Simulation summary

r2SCAN meta-GGA run on VZn6 intermetallic (space group C2/m, #12) finished: formation energy = 0.02 eV/atom